{"compound": "TlCuThSe3", "space_group": "Cmcm", "method": "PET-MAD corrected by r²SCAN+rVV10, by classical dynamics", "remark": "an upper limit", "log Dtr (or upper bound) for Cu in the ideal lattice at T = 600 K [log₁₀ of cm²/s]": -8.26, "log₁₀ σ_Cu (ionic, 600 K, perfect crystal, MD with DFT-corrected potential, value or upper limit) [S/cm]": -4.00}
{"compound": "TlCuZrSe3", "space_group": "Cmcm", "method": "PET-MAD corrected by r²SCAN, by classical dynamics", "remark": "an upper limit", "log Dtr (or upper bound) for Cu in the ideal lattice at T = 600 K [log₁₀ of cm²/s]": -8.26, "log₁₀ σ_Cu (ionic, 600 K, perfect crystal, MD with DFT-corrected potential, value or upper limit) [S/cm]": -3.95}
{"compound": "K2Cu2Te5", "space_group": "Cmcm", "method": "PET-MAD corrected by r²SCAN+rVV10, by classical dynamics", "remark": "an upper limit", "log Dtr (or upper bound) for Cu in the ideal lattice at T = 600 K [log₁₀ of cm²/s]": -8.39}
{"compound": "BaCu5Se4", "space_group": "I-4", "system": "element: Cu, temperature: 600, vacancies: 0", "method": "PET-MAD corrected by r²SCAN, by classical dynamics", "log Dtr (or upper bound) for Cu in the ideal lattice at T = 600 K [log₁₀ of cm²/s]": -5.71, "Cu diffusion activation energy Ea (pristine crystal, MD with a DFT-corrected MLIP) [eV]": 0.32}